Calculated properties

According to PET-OMAD-S+D3(BJ) (machine-learned potential), In2Ga3As2Sb3 [Imm2, orthorhombic] has a Debye temperature from elastic constants of 228.2 K.
At the DFT (PBEsol) level, a (100)-oriented FeCo5Zn2 surface [I4/mmm, tetragonal] (7.9 Å thick film) shows a WF of 4.92 eV.
According to DFT (PBEsol), NiIn2 [Fm-3m, cubic] has a volume of 19.2 Å³/atom.
At the hybrid DFT (HSE06) level, Hg4Mg8Te7SSe4 [P3m1, trigonal] shows a calculated E_gap of 1.18 eV.
According to DFT (PBEsol), a film, in (100) orientation, of CaIrSn (thickness t ≈ 11 Å (ordered-cell indices), Mg substitution at the outermost Ca sites) has a calculated E_gap of 0.00 eV.
According to DFT (PBEsol), RuRhPt2Al4 [P4mm] has a DOS within ~0.2 eV of EF of 0.275 states/eV per atom, a polycrystalline shear modulus in the Voigt-Reuss-Hill approximation of 76.74 GPa, a Young's modulus E in the Hill approximation of 205.2 GPa, a C11 of 264.0 GPa, a C12 of 217.8 GPa and a C13 of 136.7 GPa.
According to DFT (PBEsol), a neutral N interstitial (N_i) in Hf3N2O3 [Cmc21, orthorhombic] (relative to the pure elements, supercell of 32 atoms) has an E_f of 1.45 eV.
According to hybrid DFT (HSE06), a neutral N-on-Cl antisite in BaN3Cl [P21/m] (30-atom cell) has a mean radial shift ⟨Δr⟩ of the defect's first neighbours (negative if inward) of -0.035 angstrom and a largest atomic shift in the host crystal of 0.131 angstrom.
According to revTPSS, a neutral vacant Al site (Vac_Al) (next to 8 Al, 1 Nb and 3 Ti) in TiNbAl6 [C2/m, monoclinic] (relative to the pure elements, supercell of 24 atoms) (remark: doubtful: it includes the strain energy of another functional's geometry) has an E_f of 2.96 eV.
At the AM05 level, Ca substituting for Sr (3-fold site) in Sr5Pt2Sn [I4/mcm] (10% Ca) shows a DOS within ~0.4 eV of EF of 0.541 states/eV per atom.
According to PET-OMat-S (machine-learned potential), PbSi2Ge3 [C2221, orthorhombic] has a Debye temperature from elastic constants of 295.9 K.
According to DFT (PBEsol), a neutral vacant C site (Vac_C) (5-fold site) in ordered Cs0.5Na0.5C [Pbcm, orthorhombic] (32-site supercell) (remark: doubtful: a label or description may not fit the structure that was computed) has a cell spin magnetic moment of 2 μB.
At the DFT (r2SCAN) level, a (010)-oriented ordered Sn0.25Ge0.75 surface [Imm2, orthorhombic] (13.7 Å layer with hydrogen surface passivation) shows a DOS within ~0.2 eV of EF of 0.022 states/eV per atom.
At the DFT (r2SCAN) level, a (010)-oriented TaNbO5 surface [P21/m, monoclinic] (9.6 Å thick film) shows an average nearest-neighbor distance of 1.877 angstrom, a separation of the film's two opposite outermost atomic planes of 8.620 angstrom and a minimum interatomic distance of 1.777 angstrom.
At the MACE-MPA-0 (machine-learned potential) level, Ba3SrIr2O9 [P-3m1, trigonal] shows an incompressibility of 79 GPa.
According to TASK, the (11-20) surface of Na4AgCl5 [R-3m] (7.9 Å film) has a conduction band minimum below the vacuum level of 0.70 eV.